Task: estimate the M06-SX result for MgSe₂Te₂Zn₃ in P3m1.
Answer: calculated VBM–CBM gap 1.5 eV

Q: What does optB86b-vdW give for Lu2OSeF2 in R-3m?
A: The calculated VBM–CBM gap is 2.7 eV.

Task: estimate the DFT (PBEsol) result for F₆Ga₂MoNa in Fm3̄m.
Answer: calculated VBM–CBM gap 0.3 eV

Q: What does r2SCAN meta-GGA give for As₄Ga₇N₃ in R3?
A: The calculated VBM–CBM gap is 0.8 eV.

Q: What does N12-SX give for Pb2BiNbO6 in R3 (on the lattice of Sn2BiNbO6)?
A: The calculated VBM–CBM gap is 3.3 eV.

Task: estimate the r2SCAN meta-GGA result for C₂SiZr in P6₃mc (under biaxial strain of -2.25% in the (0001) plane).
Answer: calculated VBM–CBM gap 1.0 eV

Task: estimate the PBE0 result for Cl₂SSr₂ in P3̄m1 (in the unit cell of Ca₂SCl₂).
Answer: calculated VBM–CBM gap 5.2 eV

Q: What does GW (G₀W₀@HSE06) give for CsMg₄Sb₃ in P4/mmm (at a pressure of 2 GPa)?
A: The calculated VBM–CBM gap is 1.5 eV.

Q: What does HSE06 hybrid DFT give for MnTe₅ in P2/m?
A: The calculated VBM–CBM gap is 0.0 eV.

Q: What does HSE06 hybrid DFT give for Ge₂N₂O in Imm2 (under biaxial strain of +0.8% in the (001) plane)?
A: The calculated VBM–CBM gap is 4.1 eV.

Q: What does GW (G₀W₀@HSE06) give for Br₆In₂LaRb in R3?
A: The calculated VBM–CBM gap is 5.2 eV.

Q: What does HSE06 hybrid DFT give for PtZnZr in Cmcm?
A: The calculated VBM–CBM gap is 0.0 eV.

Q: What does AM05 give for Ag₃P₂Pt₃Y₂ in Fmm2?
A: The calculated VBM–CBM gap is 0.0 eV.

Q: What does HSE12s give for AsCa₄OSb in I4mm?
A: The calculated VBM–CBM gap is 1.8 eV.

Task: estimate the HISS+SOC result for As₂In₅N₂Sb in R3m.
Answer: calculated VBM–CBM gap 0.0 eV

Task: estimate the HSE06 hybrid DFT result for CuGaS₂ in P4̄m2 (in the unit cell of CuGaSe₂).
Answer: calculated VBM–CBM gap 1.1 eV
In the lab, unstrained CuGaS2 (chalcopyrite, I-42d) shows a band gap of 2.5 eV (298 K).